First-principles data

HSE06 gives Co1 Mo3 Rh2 (space group No. 187) (remark: doubtful) a volume per atom of 14.2 Å3/atom. HSE06 gives ordered Sn0.25Si0.25Ge0.5 (space group No. 115) (under biaxial strain of -2.25% in the (001) plane) a calculated minimum direct energy gap of 0.865 eV. LDA predicts that KTlIn2Cl4 (space group P2/m) (remark: doubtful) has a reciprocal of the direction-averaged inverse hole effective mass of 0.388 m_0. TPSS gives ZrAuGe2 (space group P4/mmm) a calculated band gap of 0.00 eV. GGA-PBEsol gives Cd3 O5 Sr2 (space group No. 71) (in the Sr2Zn3O5 lattice) an electronic density of states near the Fermi level (within about 0.2 eV) of 0.129 states/eV per atom. PET-OMat-S (machine-learned potential) gives As1 B4 N1 P2 (space group No. 160) a lowest ω_opt(Γ) (< 0 if imaginary) of 129.3 cm^-1. r²SCAN+rVV10 predicts that Cd1 Mn1 Sn1 (space group No. 129) (remark: not the ground state) has an E_f of -0.02 eV per atom. optB88-vdW predicts that MgZn2O3 (space group Cmc21) (remark: doubtful: it includes the strain energy of another functional's geometry) has an E_f of -2.11 eV per atom.